We ran DFT (r2SCAN) on a neutral Cu-site vacancy (VCu) in MgCu<sub>4</sub>Sn (space group F-43m, #216) (copper chemical potential at its upper limit) and found that its unrelaxed defect formation energy is 1.22 eV and its Δμ<sub>tot</sub> is 0.0 μB.
We ran DFT (r2SCAN) on a neutral Mn-site vacancy (VMn) in MnNiP (space group P-62m, #189) (manganese chemical potential at its upper limit) and found that its unrelaxed defect formation energy is 1.03 eV and its Δμ<sub>tot</sub> is 2.9 μB.
We ran DFT (r2SCAN) on a neutral W-site vacancy (VW) in Ba<sub>3</sub>W<sub>2</sub>O<sub>9</sub> (space group R-3m, #166) (tungsten chemical potential at its upper limit) and found that its unrelaxed defect formation energy is 18.97 eV and its Δμ<sub>tot</sub> is 2 μB.
We ran DFT (r2SCAN) on a neutral Nb vacancy in NbPtSi (space group Pnma) (Nb-rich) and found that its unrelaxed defect formation energy is 2.08 eV and its Δμ<sub>tot</sub> is 0.0 μB.